Computed values

Ti₂Ag₃ (P4/nmm) by revTPSS → magnetic moment 0.13 μB per atom